Simulation summary

Task: estimate the r2SCAN+rVV10//rev-vdW-DF2 result for the reaction SiHC(CH3)(NCH3)2* → Me-amd* + SiH* on Co(0001) (Me-amd: N,N'-dimethylacetamidinate) (remark: not checked against measurements; its magnetic state may differ from rev-vdW-DF2's).
Answer: ΔE of reaction with adsorbates at infinite separation -1.63 eV

Task: estimate the r2SCAN+rVV10 result for the etch step *YF2 + *O + HF(g) + HF(g) → *YF2-F + *O-H + HF(g) (HF splitting its H-F bond over YF2 and O, with a second HF as the proton's relay) on fluorinated bixbyite Y2O3(111) slab with a bridging F surface density of 3.1 nm⁻² (lateral cell size: 1.94 nm²) (remark: not checked against measurements).
Answer: ΣE(isolated products) − ΣE(isolated reactants) -1.66 eV and reaction energy ΔE at the most favourable site found (isolated reactants to isolated products) -1.77 eV

Q: What does RPBE//r2SCAN+rVV10 give for the etch step F2(g) → F (on 1 Ge) + F (on 1 Si) (F2 breaking its F-F bond) on bare (100) surface of Si0.5Ge0.5, p(2×2) reconstructed with tilted dimers (lateral cell size: 1.22 nm²) (remark: not checked against measurements; one random arrangement of the alloy)?
A: The ΔE (separated reactants → product) is -7.17 eV.

Task: estimate the RPBE//rev-vdW-DF2 result for the reaction SiH3Cl* → SiH2Cl* + H* on Si-terminated Mo3Si(110) precovered with 3.0 CO per nm² (periodic surface cell of 1.35 square nanometres) (remark: not checked against measurements).
Answer: ΔE of reaction with adsorbates at infinite separation 0.25 eV

Task: estimate the optB88-vdW//rev-vdW-DF2 result for the reaction Ni(CH2CHCH2)* + H* → Ni* + CH3CHCH2* on Ni/Si-terminated NiSi(010) (axes b < a < c) (remark: this method puts whole depositions too far uphill).
Answer: ΔE of reaction with adsorbates at infinite separation -0.28 eV

Task: estimate the r2SCAN+rVV10//rev-vdW-DF2 result for the elementary step CH3OH* + F* → CH3O* + HF* on Pt(111) (remark: not checked against measurements).
Answer: ΔE of reaction with adsorbates at infinite separation -0.02 eV

Task: estimate the r2SCAN+rVV10 result for the reaction Al-O + HCl → Al-Cl + H-O of one molecule with one Al-O bond in non-crystalline HfAl2O5 (single site picked for low TS energy, d(Al–O) = 1.99 Å, attacked Al coordination 5 O, leaving O coordination 2 Al + 1 Hf, angles to the bond at that O = 86°, 130°) (remark: this method missed its lab check on reaction energies; a learned potential made the glass; other bonds change too; the search is unsure in glasses with a metal; the molecule falls apart with no barrier).
Answer: reaction energy ΔE referenced to the isolated molecule and the bare glass, negative if favorable -0.35 eV

Q: What does optB88-vdW//rev-vdW-DF2 give for CH3CH2CHC(ads) → CH3CHCHC(ads) + H(ads) on Al/Cu-terminated θ-CuAl2(101) (remark: not checked against measurements)?
A: The ΔE of reaction with adsorbates at infinite separation is 0.35 eV.

Task: estimate the RPBE//rev-vdW-DF2 result for the reaction Al(acac)Cl2* → Al(acac)Cl* + Cl* on Al-terminated NiAl(100) (acac: acetylacetonate) (remark: this method puts whole depositions too far uphill; an adsorbate has partly split).
Answer: ΔE of reaction with adsorbates at infinite separation -0.23 eV

Q: What does HSE06-D3(BJ)//r2SCAN+rVV10 give for the etch step (*Ge)(*GeF)GeF2 + Cl2(g) → (*Ge)GeClF2 + *GeClF (Cl2 breaking the Ge-Ge chain bond; once the site has reacted with 1 F2) on (110) surface of germanium with one F atop every top-layer Ge atom (in-plane supercell area: 1.36 nm2) (remark: not checked against measurements)?
A: The ΔE_rxn (separated reactants → product) is -2.57 eV.

Q: What does HSE06-D3(BJ)//r2SCAN+rVV10 give for the ligand transfer O* + SO2Cl2 → O-SO2Cl* + Cl*, which hands Cl to a top Sc atom (originally bonded to 5 O) on bare bixbyite Sc2O3(111) (1.67 nm² cell) (remark: not checked against measurements; the ligand ends on another atom)?
A: The ΔE_rxn (separated reactants → product) is -3.53 eV and the ΔE_rxn (separated reactants → product, most favourable site found) is -3.82 eV.

Q: What does optB88-vdW//rev-vdW-DF2 give for hfacH* → hfac* + H* on Ir(100) (Hhfac: hexafluoroacetylacetone (enol), hfac: hexafluoroacetylacetonate) (remark: not checked against measurements)?
A: The ΔE of reaction with adsorbates at infinite separation is -0.13 eV.

Q: What does rev-vdW-DF2//r2SCAN+rVV10 give for the reaction In(CH3)2* → InCH3* + CH3* (decomposition of an adsorbed fragment; the group's CH3 moves to a surface In atom that is bonded to its site, and its In atom bonds to a surface In atom that is bonded to its site) at two bonded surface atoms (In-CH3 and P-In(CH3)2) on otherwise clean InP(110) (1.47 nm² cell) (remark: not checked against measurements; the surface rearranged as it relaxed)?
A: The reaction energy is 0.04 eV.

Q: What does PBE0-D3(BJ) on r2SCAN+rVV10 geometries give for the reaction B-O + HBr → B-Br + H-O of one molecule with one B-O bond in borophosphosilicate glass (Si28B6P4O75, B:P:Si = 3:2:14) (typical-bond average, N = 3) (remark: the same calculation in r2SCAN+rVV10 missed its lab check on reaction energies; the glass is a bond-switching model; at some sites the attacked bond doesn't fully break)?
A: The reaction energy ΔE referenced to the isolated molecule and the bare glass, negative if favorable is 0.70 eV.

Q: What does ωB97M-V//r2SCAN+rVV10 with a CCSD(T) cluster correction give for the reaction O-H* + O-GeCl3* → (O)2GeCl2* + HCl (later ligand exchange; following O-H* + GeCl4 → O-GeCl3* + HCl; the grafted Ge is bonded to one O of the surface) on OH-terminated amorphous SiO2 (4.1 OH/nm²) (1.45 nm² simulation cell) (remark: not checked against measurements; one patch of a glass that a learned potential made)?
A: The ΔE to the non-interacting products (reaction energy) is 0.62 eV, the reaction energy to the adsorbed products, before desorption is 0.36 eV and the desorption energy of the gaseous product is 0.26 eV.

Task: estimate the optB88-vdW//rev-vdW-DF2 result for the reaction WH2Cp2* + O* → WH2(Cp)* + cyclo[CH(O)CHCHCHCH]* on W(110) (remark: this method puts whole depositions too far uphill; an adsorbate's ring lies on the surface, and has nearly left its metal).
Answer: ΔE of reaction with adsorbates at infinite separation 1.19 eV

Q: What does optB88-vdW//rev-vdW-DF2 give for the reaction Al(CH3)2* + ZrBr4* → Al(CH3)2Br* + ZrBr3* on Al-terminated D023-ZrAl3(110) (remark: this method puts whole depositions too far uphill)?
A: The ΔE of reaction with adsorbates at infinite separation is 0.34 eV.

Q: What does rev-vdW-DF2 give for the surface step HCOOH* → HCO* + OH* on Ru (10-15) precovered by 1.8 C6H5C2H5 per nm² (1.69 nm² cell, PhEt: ethylbenzene) (remark: not checked against measurements; an adsorbed state may be short-lived)?
A: The ΔE of reaction with adsorbates at infinite separation is -0.75 eV.

Q: What does rev-vdW-DF2 on r2SCAN+rVV10 geometries give for the reaction Ca-O + H2 → Ca-H + H-O of one molecule with one Ca-O bond in non-crystalline CaMgSi2O6 (bond length 2.36 Å (representative site), attacked Ca bonded to 6 O, leaving O bonded to 1 Si, 1 Mg and 1 Ca, angles to the bond 104° and 129°) (remark: the same calculation in r2SCAN+rVV10 missed its lab check on reaction energies; a learned potential made the glass; other bonds change too; the search is unsure in glasses with a metal; the attacked bond doesn't fully break)?
A: The reaction energy ΔE referenced to the isolated molecule and the bare glass, negative if favorable is 2.29 eV.

Q: What does optB88-vdW//rev-vdW-DF2 give for HI* → H* + I* on CH2CHCH2-precovered Mo(110) (2.7 CH2CHCH2/nm²) (periodic surface cell of 1.12 square nanometres) (remark: not checked against measurements)?
A: The ΔE of reaction with adsorbates at infinite separation is -2.47 eV.

Task: estimate the r2SCAN on r2SCAN+rVV10 geometries result for the reaction As-As + HF → As-F + H-As of one molecule with one As-As bond in amorphous As2Se3 (at one 2.52 Å bond picked as typical, with the attacked As bonded to 2 Se and 1 As, and the leaving As to 2 Se and 1 As at angles of 93° and 106° to the bond) (remark: the same calculation in r2SCAN+rVV10 missed its lab check on reaction energies; a learned potential made the glass).
Answer: reaction energy ΔE referenced to the isolated molecule and the bare glass, negative if favorable 0.70 eV

Task: estimate the rev-vdW-DF2 on r2SCAN+rVV10 geometries result for the reaction La-O + HBr → La-Br + H-O of one molecule with one La-O bond in non-crystalline La2Si2O7 (one La–O bond (2.4 Å, chosen for a low saddle-point energy), La under attack 9-fold coordinated by O, leaving O shared by 1 Si and 2 La at 103° and 134° to the bond) (remark: the same calculation in r2SCAN+rVV10 missed its lab check on reaction energies; a learned potential made the glass; other bonds change too; the search is unsure in glasses with a metal; the molecule falls apart with no barrier; the attacked bond doesn't fully break).
Answer: reaction energy ΔE referenced to the isolated molecule and the bare glass, negative if favorable -1.34 eV

Task: estimate the RPBE//r2SCAN+rVV10 result for the reaction GeH3SiH3(g) → GeH2SiH3* + H* (dissociative adsorption) at facing atoms of two dimer rows (bare Si and bare Si) on bare Si(001) slab with 2×1 surface periodicity (computational cell spanning 2.36 nm^2) (remark: not checked against measurements; a state with two lone dangling bonds may have a lower, spin-polarized form).
Answer: product energy relative to the isolated reactants -1.38 eV

Q: What does RPBE//rev-vdW-DF2 give for the reaction CO* → C* + O* on Co/Si-terminated CoSi(100) precovered with 3.4 CO per nm² (1.17 nm² cell) (remark: not checked against measurements; the surface itself rearranges)?
A: The ΔE of reaction with adsorbates at infinite separation is 1.89 eV.

Q: What does RPBE//rev-vdW-DF2 give for the reaction Cu(hfac)(vtms)* + H* → Cu(vtms)* + Hhfac* on Cu(111) (Hhfac: hexafluoroacetylacetone (enol), hfac: hexafluoroacetylacetonate, vtms: vinyltrimethylsilane, SiC5H12) (remark: this method puts whole depositions too far uphill)?
A: The ΔE of reaction with adsorbates at infinite separation is -0.31 eV.

Q: What does rev-vdW-DF2 give for the reaction AlCpCl* → AlCl* + (Cp)* on Al/Cu-terminated η2-CuAl(001) (axes b < c < a) (remark: this method puts whole depositions too far uphill)?
A: The ΔE of reaction with adsorbates at infinite separation is -0.30 eV.

Q: What does r2SCAN+rVV10//rev-vdW-DF2 give for the surface reaction SiH2F_ads → SiH2_ads + F_ads on CoSi2(110), Co/Si termination (remark: not checked against measurements)?
A: The ΔE of reaction with adsorbates at infinite separation is 0.17 eV.

Q: What does RPBE//rev-vdW-DF2 give for the elementary step SiH3CH3(ads) → SiH2CH3(ads) + H(ads) on PF3-precovered (2.9 nm⁻²) δ-Ni2Si(100) with Ni termination, indexed in the b < a < c setting (periodic surface cell of 1.05 square nanometres) (remark: not checked against measurements; it may split as it lands; the layer rearranges into a higher form than its reference, and a lower one may exist)?
A: The ΔE of reaction with adsorbates at infinite separation is -0.20 eV.

Q: What does r2SCAN+rVV10//rev-vdW-DF2 give for the CH2OH* → CHOH* + H* step on ZrSi2(021) with Si termination and axes c < a < b (remark: not checked against measurements)?
A: The ΔE of reaction with adsorbates at infinite separation is 0.44 eV.

Task: estimate the RPBE//rev-vdW-DF2 result for the reaction AlH(CH3)2* → AlH(CH3)* + CH3* on Al-terminated Al3Ti(110) precovered with 10.0 Cl per nm² (1.4 nm² cell) (remark: this method puts whole depositions too far uphill; the surface itself rearranges; an adsorbed state may be short-lived; the layer rearranges into a lower form than its reference; the layer has a lower arrangement that the search missed; may include a further rebuilding of the surface).
Answer: ΔE of reaction with adsorbates at infinite separation 0.98 eV

Q: What does rev-vdW-DF2 give for RuCl4* dissociation to RuCl3* + Cl* on the Ru/Si termination of CsCl-type RuSi(110), Si-precovered at 14.4 nm⁻² (periodic surface cell of 0.97 square nanometres) (remark: this method puts whole depositions too far uphill; the surface itself rearranges; the layer rearranges into a higher form than its reference, and a lower one may exist; an adsorbed state may be short-lived)?
A: The ΔE of reaction with adsorbates at infinite separation is -1.62 eV.

Task: estimate the r2SCAN+rVV10//rev-vdW-DF2 result for the reaction Si2H6* → 2 SiH3* on Rh(111) precovered with 2.5 Me-amd per nm² (1.57 nm² cell, Me-amd: N,N'-dimethylacetamidinate) (remark: not checked against measurements; it may split as it lands; a bond is so stretched that an adsorbate may be little more than its pieces; the slab's lower magnetic state isn't used).
Answer: ΔE of reaction with adsorbates at infinite separation -5.26 eV